Calculated properties

Ba2Au4AgGa3 (P-4m2), Al substituting for Ga (4-fold site), 1 in 12; r²SCAN; lattice parameter along the a axis 4.704 Å; lattice parameter c 10.53 Å; avg. dopant–NN distance (4 neighbors) 2.699 Å; change in average atomic volume -0.003 %
Sn5Ge8Si (Cm, #8), Bi substituting for Sn (site 2 of 5), 1 in 15; r²SCAN; lattice parameter along the a axis 7.365 Å; lattice parameter b 4.244 Å; lattice parameter c 24.48 Å; avg. dopant–NN distance (4 neighbors) 2.733 Å; change in average atomic volume 1.110 %